First-principles data

YbOs2 in P63/mmc, Y substituting for Yb, 1 in 12 / rMS-RPBEl / electronic density of states near the Fermi level (within about 0.4 eV): 0.955 states/eV per atom